Simulation summary

Formula; System; Theory; Remark; Result
near-interface H_i at the GaN(0001)/Al2SiO5 interface; 2.8 Å into the amorphous Al2SiO5 from interface 2, the N face, (000-1), of GaN against Al2SiO5, bonded to 1 O at charge +1, bonded to 1 Al at charge -1, Fermi level at the VBM of GaN, against H2 molecules; DFT-r2SCAN; "one site in one model; not checked against measurements"; "ΔHf (q = 0) 2.29 eV; ΔHf (q = -1) 3.21 eV"
C atom adsorbed on Mo(110) at a Br precoverage of 6.2 nm⁻²; 1.12 nm² cell; r2SCAN+rVV10//rev-vdW-DF2; the same calculation in rev-vdW-DF2 missed its lab check on clean surfaces; "ΔEf [CH4(g)/H2(g) reference] 1.02 eV; adsorption energy penalty vs. the clean surface (positive = weaker binding) 0.08 eV"